Computed values

LAK predicts that monoclinic Ta3MoO8 (space group #8) (at 6 GPa) has a density of states within about 0.4 eV of the Fermi energy of 0.212 states/eV per atom.
LAK gives hexagonal NbLiS2 (space group #187) a density of states within about 0.4 eV of the Fermi energy of 0.309 states/eV per atom.
DFT-LDA gives monoclinic MoHfSe5 (space group #6) (at 2.5 GPa) a density of states within about 0.4 eV of the Fermi energy of 0.426 states/eV per atom.
DFT (PBE) gives monoclinic Fe4ScLuO8 (space group #12) (remark: not the ground state) a density of states within about 0.4 eV of the Fermi energy of 0.496 states/eV per atom, a spin polarisation near the Fermi level of -58.90 % and a largest on-site spin moment of 3.835 μ_B.
rVV10 predicts that NbW2MoS8 (space group P3m1) (at 1 GPa) (remark: doubtful) has a density of states within about 0.4 eV of the Fermi energy of 0.188 states/eV per atom.
DFT (PBE) predicts that orthorhombic NiCoGeSi (space group #25) has a density of states within about 0.4 eV of the Fermi energy of 0.432 states/eV per atom, a spin polarisation near the Fermi level of -29.29 % and a largest on-site spin moment of 0.514 μ_B.
PBE+D3(BJ) gives TiSSe (space group P-6m2) a density of states within about 0.4 eV of the Fermi energy of 0.368 states/eV per atom.
PW91 gives orthorhombic copper germanium selenide a density of states within about 0.4 eV of the Fermi energy of 0.188 states/eV per atom.
DFT (PBEsol) predicts that TaW2Mo2C5 (space group P3m1) (P3m1 order with 20% unlike pairs) has a density of states within about 0.4 eV of the Fermi energy of 0.293 states/eV per atom and a total energy with respect to the P3m1 configuration with 7% unlike-atom pairs of 0.341 meV atom⁻¹.
DFT (PBE) predicts that PdNi6Cu2Sn3 (space group P-3m1) has a density of states within about 0.4 eV of the Fermi energy of 0.598 states/eV per atom.
DFT (PBEsol) gives trigonal Al4In2N5P (space group #156) (-1% biaxial strain in the (0001) plane) a density of states within about 0.4 eV of the Fermi energy of 0.050 states/eV per atom, an elastic strain energy of 2.355 meV atom⁻¹ and an average in-plane normal stress (+ tensile, − compressive) of -2.644 GPa.
DFT (PBE) predicts that orthorhombic CrO2 (chromium dioxide) (space group #62) (no spin) has a density of states within about 0.4 eV of the Fermi energy of 0.845 states/eV per atom.
r²SCAN+rVV10 gives AuCu3Sn4 (space group C2) a density of states within about 0.4 eV of the Fermi energy of 0.313 states/eV per atom.
r2SCAN meta-GGA predicts that hexagonal Pd6HfGe3Si3 (space group #187) has a density of states within about 0.4 eV of the Fermi energy of 0.429 states/eV per atom.
DFT (PBE) predicts that Al3Ga3N4As2 (space group Amm2) (at 20 GPa) has a density of states within about 0.4 eV of the Fermi energy of 0.193 states/eV per atom.
optB86b-vdW gives trigonal V4HfS5Se5 (space group #156) (at 1 GPa) a density of states within about 0.4 eV of the Fermi energy of 0.629 states/eV per atom, a spin polarisation near the Fermi level of 18.52 % and a largest on-site spin moment of 0.823 μ_B.
DFT (PBE) predicts that tetragonal Ir4KO8 (space group #87) (+2% uniaxial strain along [001]) (remark: doubtful: the average over energy may be far from the value at the Fermi level itself, and can even change the other way) has a density of states within about 0.4 eV of the Fermi energy of 0.544 states/eV per atom.
DFT (PBEsol) predicts that CrAl2N3 (space group Pmmn) (on the lattice of TiAl2N3) (remark: doubtful) has a density of states within about 0.4 eV of the Fermi energy of 0.293 states/eV per atom and a spin polarisation near the Fermi level of 50.86 %.
DFT (PBEsol) predicts that monoclinic SiMo4Ge7 (space group #6) (+4.5% biaxial strain in the (001) plane, other dimensions held) has a density of states within about 0.4 eV of the Fermi energy of 0.183 states/eV per atom, an elastic strain energy of 70.10 meV atom⁻¹ and an average in-plane normal stress (+ tensile, − compressive) of 14.77 GPa.
r2SCAN meta-GGA predicts that nickelskutterudite (NiAs3) (space group Im-3) has a density of states within about 0.4 eV of the Fermi energy of 0.465 states/eV per atom.
PBE+D3(BJ) gives trigonal TaNBr (space group #164) a density of states within about 0.4 eV of the Fermi energy of 0.522 states/eV per atom.
DFT (PBEsol) gives tetragonal Sc2YP3 (space group #123) a density of states within about 0.4 eV of the Fermi energy of 0.131 states/eV per atom.
DFT (PBE) predicts that trigonal Bi2Te (space group #164) (+1.5% biaxial strain in the (0001) plane, other dimensions held) (remark: doubtful) has a density of states within about 0.4 eV of the Fermi energy of 0.556 states/eV per atom.
DFT (PBE) gives hexagonal TaNbN2 (space group #187) (-1% biaxial strain in the (0001) plane) a density of states within about 0.4 eV of the Fermi energy of 0.179 states/eV per atom, an elastic strain energy of 4.976 meV atom⁻¹ and an average in-plane normal stress (+ tensile, − compressive) of -7.644 GPa.